Calculations on a shorted capacitor of tetragonal (P42/nmc) Hf0.5Zr0.5O2 (100) between Ir(110) electrodes (8 cation planes thick, ordered alloy, clamped to the polar phase's lattice, pseudocubic indices, fourfold axis in the plane along the polar phase's long axis, fcc Ir strained to fit the film, abrupt single-domain model, at the narrower of its two interfaces) with r2SCAN+rVV10 (remark: not checked against measurements; the film reconstructed here) yield an interfacial O–Ir contact density (O in the film, Ir in the electrode) of 7.6 per nm², a d_min(O_film–Ir_electrode) of 2.00 angstrom, an average contact length d_avg from oxygen in the film to iridium in the electrode of 2.03 angstrom, an interfacial Zr–Ir contact density (Zr in the film, Ir in the electrode) of 8.8 per nm², a d_min(Zr_film–Ir_electrode) of 2.72 angstrom and an average contact length d_avg from zirconium in the film to iridium in the electrode of 3.22 angstrom.